Simulation summary

compound, system, functional, remark, "E_th (thermochemical, 0 K) [eV]"
gas-phase ion-pair formation e⁻ + Zr(vinyl)4 → Zr(vinyl)3⁺ (rearranged) + C2H3⁻ + e⁻, -, B2GP-PLYP-D3(BJ)//ωB97X-D3(BJ), not checked against measurements, 8.45
the gas-phase dissociative ionization e⁻ + PCl2(OiPr) → PCl(OiPr) + Cl⁺ + 2 e⁻, -, B2GP-PLYP-D3(BJ)//ωB97X-D3(BJ), not checked against measurements, 16.38
gas-phase EI fragmentation TaF₃ + e⁻ → [TaF₂]⁺ + F + 2e⁻, -, CCSD(T)//ωB97X-D3(BJ), not checked against measurements, 14.71
the gas-phase dissociative electron attachment e⁻ + TiCl(OH)2 → Ti(OH)2 + Cl⁻, -, ωB97M-V//ωB97X-D3(BJ), not checked against measurements, 1.26
gas-phase ion-pair formation e⁻ + PhCOOH → Ph⁺ + HOCO⁻ + e⁻, parent molecule: benzoic acid, r2SCAN-D4//ωB97X-D3(BJ), not checked against measurements, 11.32
gas-phase dissociative ionization e⁻ + c-C4F7 → c-C4F6 + F⁺ + 2 e⁻, parent molecule: heptafluorocyclobutyl radical, PBE0-D3(BJ)//ωB97X-D3(BJ), not checked against measurements, 19.76
gas-phase dissociative electron attachment e⁻ + AlMe3(PH3) → AlMe2(PH3) + CH3⁻, -, ωB97M-V//ωB97X-D3(BJ), not checked against measurements, 3.62
dissociative electron capture by gaseous SeH(SH) to give Se(SH)⁻ and atomic hydrogen, -, ωB97M-V//ωB97X-D3(BJ), not checked against measurements, 0.91
gas-phase dissociative electron attachment e⁻ + Mo(CO)3(PMe3) → Mo(CO)3⁻ + PMe3, -, ωB97M-V//ωB97X-D3(BJ), not checked against measurements, 0.63
gas-phase negative ion formation via e⁻ + SnI₃ → SnI₂ + I⁻, -, CCSD(T)//ωB97X-D3(BJ), not checked against measurements, -1.99
gas-phase dissociative ionization e⁻ + PdCl2(PMe3) → PdCl2 + PMe3⁺ + 2 e⁻, -, ωB97M-V//ωB97X-D3(BJ), not checked against measurements, 10.84
gas-phase dissociative electron attachment e⁻ + PH2(OtBu) → PH2 + OtBu⁻, -, B2GP-PLYP-D3(BJ)//ωB97X-D3(BJ), not checked against measurements, 1.52